Computed values

With r2SCAN+rVV10, we obtain for ZrRu2Zn (Fm-3m) a width of the hyperbolic energy window of 0.00 eV, a C*_ab of 11, a lightness L* of 74, an a* of -6, a color coordinate b* of 10 and a plasma energy (minimum over polarisation directions) of 4.72 eV.
Calculations on SrNi2Si2 (I4/mmm) with r2SCAN yield a width of the hyperbolic energy window of 0.00 eV, a C*_ab of 4, a lightness L* of 68, an a* of -1, a color coordinate b* of -3 and a plasma energy (minimum over polarisation directions) of 4.94 eV.
With r2SCAN, we obtain for MoFeP2 (P63/mmc) a width of the hyperbolic energy window of 0.00 eV, a C*_ab of 4, a lightness L* of 72, an a* of 3, a color coordinate b* of -3 and a plasma energy (minimum over polarisation directions) of 2.03 eV.
Calculations on ordered SrGe0.5Si0.5C3 (P-6m2) with r2SCAN yield a width of the hyperbolic energy window of 0.71 eV, a C*_ab of 5, a lightness L* of 78, an a* of -4, a color coordinate b* of 2 and a plasma energy (minimum over polarisation directions) of 1.71 eV.
With r2SCAN, we obtain for ordered Ba0.5Sr0.5Tl3 (P-6m2) a width of the hyperbolic energy window of 0.00 eV, a C*_ab of 3, a lightness L* of 87, an a* of 0.00, a color coordinate b* of 3 and a plasma energy (minimum over polarisation directions) of 3.66 eV.
Calculations on CsIn2C4 (Pmma) with r2SCAN+rVV10 yield a width of the hyperbolic energy window of 0.83 eV, a C*_ab of 6, a lightness L* of 83, an a* of 3, a color coordinate b* of 5 and a plasma energy (minimum over polarisation directions) of 0.37 eV.
Calculations on CuSeS (Pmn21) with r2SCAN yield a width of the hyperbolic energy window of 0.00 eV, a C*_ab of 15, a lightness L* of 53, an a* of 3, a color coordinate b* of -15 and a plasma energy (minimum over polarisation directions) of 4.18 eV.
Calculations on MgGa2 (I41/amd) with r2SCAN yield a width of the hyperbolic energy window of 0.00 eV, a C*_ab of 0.00, a lightness L* of 95, an a* of 0.00, a color coordinate b* of 0.00 and a plasma energy (minimum over polarisation directions) of 7.38 eV.
Calculations on LiCuAl (P63/mmc) with r2SCAN yield a width of the hyperbolic energy window of 0.00 eV, a C*_ab of 12, a lightness L* of 83, an a* of 12, a color coordinate b* of 0.00 and a plasma energy (minimum over polarisation directions) of 6.87 eV.
Calculations on RhIrO4 (P21/c) with r2SCAN yield a width of the hyperbolic energy window of 0.00 eV, a C*_ab of 18, a lightness L* of 52, an a* of 8, a color coordinate b* of -16 and a plasma energy (minimum over polarisation directions) of 3.03 eV.
Calculations on cubic palladium diselenide with r2SCAN+rVV10 yield a width of the hyperbolic energy window of 0.00 eV, a C*_ab of 6, a lightness L* of 70, an a* of 0.00, a color coordinate b* of -6 and a plasma energy (minimum over polarisation directions) of 3.53 eV.
With r2SCAN, we obtain for Pd4ZnAl3 (P4/mmm) a width of the hyperbolic energy window of 0.00 eV, a C*_ab of 43, a lightness L* of 83, an a* of 5, a color coordinate b* of 43 and a plasma energy (minimum over polarisation directions) of 7.36 eV.
With r2SCAN+rVV10, we obtain for K2Zn (Pnma) a width of the hyperbolic energy window of 0.23 eV, a C*_ab of 12, a lightness L* of 85, an a* of -4, a color coordinate b* of 11 and a plasma energy (minimum over polarisation directions) of 2.01 eV.
Calculations on Ti2CF2 (R-3m) with r2SCAN+rVV10 yield a width of the hyperbolic energy window of 1.54 eV, a C*_ab of 17, a lightness L* of 69, an a* of 1, a color coordinate b* of 17 and a plasma energy (minimum over polarisation directions) of 0.09 eV.
Calculations on CaCu5-type YCu5 with r2SCAN yield a width of the hyperbolic energy window of 0.00 eV, a C*_ab of 10, a lightness L* of 83, an a* of 1, a color coordinate b* of 10 and a plasma energy (minimum over polarisation directions) of 4.90 eV.
Calculations on Ca2ZnGa2 (Cmcm) with r2SCAN yield a width of the hyperbolic energy window of 0.00 eV, a C*_ab of 12, a lightness L* of 84, an a* of 0.00, a color coordinate b* of 12 and a plasma energy (minimum over polarisation directions) of 1.29 eV.